Calculated properties

OFR2 predicts that Sn2GeSi9 (P3m1) has a volume of 22 Å³ per atom.
DFT-r2SCAN gives Sn3GeO8 (P-4m2) (P = 2.5 GPa) a static dielectric constant of 13.
DFT (LDA) gives TiSrSi2O7 (Cmcm) (remark: doubtful: it includes the strain energy of another functional's geometry) a formation energy of -3.2 eV per atom.
PET-OMat-S (machine-learned potential) gives AgIn2Sn (P4mm) an elastic constant C44 of 1.39 GPa, a Poisson's ratio (Hill average) of 0.441, a longitudinal speed of sound in a polycrystal of 2.567 km/s, a transverse speed of sound in a polycrystal of 0.833 km/s and an elastic Debye temperature of 96.94 K.
DFT (LDA) gives NiS6F2 (C2/m) a computed smallest direct gap of 0.877 eV.
DFT-PBEsol predicts that InScSe2 (P63/mmc) ((0001) biaxial strain, ε = -1%) has an energy relative to the unstrained cell of 1.370 meV/atom and a mean in-plane stress, positive in tension of -0.926 GPa.
DFT-r2SCAN gives YCuMnGe2 (I-4m2) (+0.75% uniaxial strain along [110]) a lowest optical phonon at the zone centre (negative if imaginary) of 90.66 cm⁻¹.
DFT-r2SCAN gives Mg4SnZnO6 (P-3m1) an electron effective mass of 0.64 electron masses.
DFT-r2SCAN gives HfTaNb2Ge2 (I4mm) a lowest optical phonon at the zone centre (negative if imaginary) of 78.93 cm⁻¹.
When SiC (4H, P63mc) at ambient pressure is measured, the bulk modulus is 220 GPa (300 K, adiabatic, from measured elastic constants). DFT-PBEsol gives 4H-SiC (P63mc) (at 2.5 GPa) a bulk modulus of 232 GPa.
DFT-HSE06 predicts that CaAu2P (Cm) has a computed band gap of 0.0 eV.
DFT (LDA) predicts that BiLuSrBaO6 (F-43m) has a mean electronic relative permittivity of 4.840, a long-wavelength refractive index (mean over directions) of 2.200 and a birefringence (extraordinary less ordinary index) of 0.000.